Computed values

We ran r2SCAN on the C-Sr pair (C_O–Sr_Hf) in ordered Hf0.5Zr0.5O2 (Pc, No. 7) (polar orthorhombic polymorph, (001) planes occupied alternately by hafnium and zirconium, defect of net charge 0 at the oxygen position 2.04 to 2.16 Å from 2 Zr and 2.13 Å from 1 Hf) and found that its Bader charge of O (one atom 3.8 Å from the defect's centre) is -1.33 e and its Bader charge of O (one atom 4.1 Å from the defect's centre) is -1.32 e.

When the B-Ge pair (B_Al–Ge_Al) in aluminum nitride (AlN) (charge -1, Cs symmetry, atom: the defect's B, with 3 N as neighbours) is calculated with r2SCAN, the on-site force constant (stiffest axis, with all other atoms held) is 46.2 eV/Å², the on-site force constant (middle axis, with all other atoms held) is 22.2 eV/Å² and the on-site force constant (softest axis, with all other atoms held) is 12.9 eV/Å².